Na3Sc2UTe6 (C2/m) / r2SCAN+rVV10 / formation energy from the elements -1.31 eV/atom
Sc4PtAgAu2 (R-3m) / r2SCAN meta-GGA / formation energy from the elements -0.84 eV/atom
CaIrPdSi2 (I-4m2) / r2SCAN meta-GGA / formation energy from the elements -0.88 eV/atom
C8H10Br2MnN4O2 (C2/c) / r2SCAN+rVV10 / formation energy from the elements -0.35 eV/atom
V3Se4S2 (P-6m2) / r2SCAN+rVV10 / formation energy from the elements -0.90 eV/atom
Li4Ba3Sn8 (C2/m) / r2SCAN meta-GGA / formation energy from the elements -0.59 eV/atom
CsNBr (P-3m1) / r2SCAN+rVV10 / formation energy from the elements -1.33 eV/atom
Ba3SeO6 (R-3) / r2SCAN meta-GGA / formation energy from the elements -2.23 eV/atom
Ti3Ta2Mo3 (Immm) / r2SCAN meta-GGA / formation energy from the elements -0.04 eV/atom
Mn3FeIr4 (Pmmm) / r2SCAN meta-GGA / formation energy from the elements -0.37 eV/atom
RaLa3Sc4O11(OH) (Pm) / r2SCAN meta-GGA / formation energy from the elements -3.50 eV/atom
K4Cu3CdF12 (Im-3m) / r2SCAN meta-GGA / formation energy from the elements -2.44 eV/atom
Rb3NaU2S6 (C2/m) / r2SCAN+rVV10 / formation energy from the elements -1.72 eV/atom
Cs6Au2H3Cl (C2/m) / r2SCAN+rVV10 / formation energy from the elements -0.62 eV/atom
Bi3MoO7 (C2) / r2SCAN+U / formation energy from the elements -1.58 eV/atom
CaAu2Zn3 (P6/mmm) / r2SCAN meta-GGA / formation energy from the elements -0.45 eV/atom